Simulation summary

[LDA] Fe2CoNi (P4/mmm), (110) surface, 8.1 Å film: average DOS within approximately ±0.2 eV of the Fermi level = 0.963 states/eV per atom, spin polarization around the Fermi energy = -58.70 %, highest spin moment of any atom = 2.817 μB
[PW91] InP (indium(III) phosphide), (110) thin film, thickness ≈ 8 Å, N substituted for the outermost P: calculated band gap = 0.21 eV
[optB88-vdW] WTaS2Se2 (P3m1), neutral tantalum vacancy, 24 atoms per supercell, pure elements as reference (remark: doubtful: it includes the strain energy of another functional's geometry): formation enthalpy = 3.99 eV
[PBEsol] CoOsSb4 (P2/m) (remark: doubtful: it includes the strain energy of another functional's geometry): E_f = 0.01 eV/atom
[PBE] (001) ε-iron monosilicide surface, 20.0 Å thick film (remark: doubtful): surface energy σ = 2.40 J/m2
[LDA] SnGeSi2O8 (C2): mean atomic volume = 13.8 Å^3/atom
[HSE06] Ge3H, isolated sheet, outermost H replaced by Br: valence band maximum below the vacuum level = 5.86 eV
[PBEsol] Pb2Li6NaKO8 (P1) (remark: doubtful: the cell and its end members may not have kept one structure): ΔH_mix relative to KLi3PbO4 (P-1) and NaLi3PbO4 (P-1) = 8.146 meV atom⁻¹